Compound & System & Method & Remark & Valence band maximum relative to the vacuum above (at 0.15 of the way from Γ to K) [eV] & Share of the valence band maximum on layer 1 from the bottom [%] & Share of the valence band maximum on layer 2 from the bottom [%] & Share of the valence band maximum on layer 3 from the bottom [%] & Conduction band minimum relative to the vacuum above (at Γ) [eV] & Share of the conduction band minimum on layer 1 from the bottom [%] \\
\hline
3-layer stack of InSe in AbbA CaaC AccA stacking & stacking written from the bottom layer up, anion sites capitalized & rev-vdW-DF2 with spin-orbit coupling & not checked against measurements & -5.685 & 29 & 47 & 24 & -4.967 & 34 \\